| Compound | Symmetry | Functional | Calculated band gap [eV] |
|---|---|---|---|
| FeLa2Ba | R3m | DFT-HSE06 | 0.00 |